First-principles data

| Crystal | Symmetry | Case | Method | Remark | Result |
|---|---|---|---|---|---|
| Pb₂ScLiO₆ | R3 | - | HSE06 hybrid DFT | - | computed direct gap Eg,dir 2.248 eV |
| CdHg4Se2Te3 | I-4m2 | - | DFT (PBEsol) | - | cell volume per atom 32.2 A^3/atom |
| C2H2BClF3N | P-1 | at 1 GPa | rVV10 | without LO-TO splitting | top zone-centre optical mode 3076 cm-1 |
| Al₆Cu₃Pt | P3m1 | +2.4% (0001) biaxial strain | DFT (PBEsol) | - | DOS near EF (about ±0.2 eV) 0.267 states/eV per atom; E(ε) − E(0) 12.85 meV/atom; mean biaxial stress (tension positive) 5.393 GPa |
| C₄H₅NO₃ | P2₁2₁2₁ | - | r2SCANh | - | computed direct gap Eg,dir 5.551 eV |
| In₄CdPd | P4/mmm | - | PET-OMat-S (machine-learned potential) | - | elastic stiffness constant C44 19.86 GPa; Poisson's ratio (Hill) 0.260; longitudinal acoustic velocity (polycrystalline average) 2.536 km s⁻¹; shear sound speed (polycrystalline) 1.444 km s⁻¹; Debye temperature from elastic wave velocities 161.7 K |
| AlNi₂ | I4/mmm | - | r2SCAN meta-GGA | - | lattice parameter a 2.796 Å; unit cell dimension c 8.638 Å; density 7.100 g/cm3; mean NN distance 2.430 Å |
| Al₄Rh₃Pt | Im3̄m | - | MACE-MPA-0 (machine-learned potential) | doubtful: the cell is unstable against strain in DFT | bulk modulus B 195 GPa |